DFT results

| Crystal | Method | Remark | Result |
|---|---|---|---|
| interface between Sr and a-HfSiO4 | r2SCAN meta-GGA | a learned potential made the glass; this method failed a lab check: effective work function on HfO₂ | effective metal work function 3.63 eV |
| BaBi on amorphous SiO2 | r2SCAN meta-GGA | a learned potential made the glass | effective metal work function 3.06 eV; metal work function after separation from the dielectric 2.25 eV; ideal work of separation with unrelaxed surfaces 1.36 J m-2 |
| interface between Sr and a-SiO2 | r2SCAN meta-GGA | a learned potential made the glass | effective metal work function 2.78 eV; metal work function after separation from the dielectric 2.56 eV |
| interface between Sr3Au and a-HfO2 | r2SCAN meta-GGA | a learned potential made the glass; this method failed a lab check: effective work function on HfO₂ | effective metal work function 3.26 eV |
| interface between Ba3Ti and a-HfO2 | r2SCAN meta-GGA | a learned potential made the glass; this method failed a lab check: effective work function on HfO₂ | effective metal work function 3.26 eV |
| interface between IrLa and a-HfSiO4 | r2SCAN meta-GGA | a learned potential made the glass; this method failed a lab check: effective work function on HfO₂ | effective metal work function 3.63 eV |
| interface between Ca3Bi and a-HfO2 | r2SCAN meta-GGA | a learned potential made the glass; this method failed a lab check: effective work function on HfO₂ | effective metal work function 3.26 eV |
| interface between Ca3Ir and a-ZrO2 | r2SCAN meta-GGA | a learned potential made the glass; this method failed a lab check: effective work function on HfO₂ | effective metal work function 3.57 eV |
| interface between OsPt and a-HfO2 | r2SCAN meta-GGA | a learned potential made the glass; this method failed a lab check: effective work function on HfO₂ | effective metal work function 4.85 eV |
| AlSr on amorphous HfSiO4 | r2SCAN meta-GGA | a learned potential made the glass; this method failed a lab check: effective work function on HfO₂ | effective metal work function 3.68 eV |
| Sb3Ta on amorphous Al2O3 | r2SCAN meta-GGA | a learned potential made the glass; this method failed a lab check: effective work function on HfO₂ | effective metal work function 4.71 eV |
| interface between AuSr and a-HfO2 | r2SCAN meta-GGA | a learned potential made the glass; this method failed a lab check: effective work function on HfO₂ | effective metal work function 3.35 eV |
| interface between MgPt and a-Al2O3 | r2SCAN meta-GGA | a learned potential made the glass; this method failed a lab check: effective work function on HfO₂ | effective metal work function 3.79 eV |
| interface between Sc3Pt and a-HfO2 | r2SCAN meta-GGA | a learned potential made the glass; this method failed a lab check: effective work function on HfO₂ | effective metal work function 3.33 eV |
| interface between OsRh and a-HfSiO4 | r2SCAN meta-GGA | a learned potential made the glass; this method failed a lab check: effective work function on HfO₂ | effective metal work function 4.87 eV |
| interface between Y3Ir and a-Al2O3 | r2SCAN meta-GGA | a learned potential made the glass; this method failed a lab check: effective work function on HfO₂ | effective metal work function 3.42 eV |